First-principles data

Crystal, Symmetry, Case, Method, Remark, Result
CaPtSi (010) surface, Pnma, 6.5 Å thick layer, hybrid DFT (HSE06), -, DOS near EF (about ±0.2 eV) 0.352 states/eV per atom
RhPd2Cu9, P4/mmm, -, DFT (r2SCAN), -, unit-cell edge length a 3.657 angstrom; cell parameter along the c axis 11.04 angstrom
MnFeNi2 (11-20) surface, R3m, 7.3 Å thick layer, optPBE-vdW, doubtful, net magnetic moment μ 0.62 μB per atom
Ta2W2SSe7, Pm, -, hybrid DFT (HSE06), -, DOS near EF (about ±0.4 eV) 0.344 states/eV per atom
HfRh4NiZn2, P4/mmm, -, DFT-PBEsol, -, DOS near EF (about ±0.4 eV) 0.722 states/eV per atom; spin polarization around the Fermi energy -26.90 %; maximum local spin moment 0.876 μB
Hf2MnB2, P4/mbm, -, DFT (r2SCAN), -, calculated band gap 0.00 eV
Sb7As, Fmm2, -, r2SCAN+D3(BJ), doubtful: the cell and its end members may not have kept one structure, ΔE_mix vs. Imma Sb and Imma As 9.086 meV/atom
TaTi2C3, P-3m1, "carbon-site boron (BC) (next to 3 Ta and 3 Ti), on 1 of 12 sublattice sites", optPBE-vdW, doubtful: it includes the strain energy of another functional's geometry, substitutional energy 0.58 eV